{"formula": "rutile SnO2", "sg": "P42/mnm", "xc": "SOGGA", "calculated direct band gap [eV]": 0.926, "experiment": "band gap 3.7 eV (rutile, 0 K)"}
{"formula": "orthorhombic LiTlSSe", "sg": "I2₁2₁2₁, no. 24", "xc": "HSE06", "calculated direct band gap [eV]": 1.855}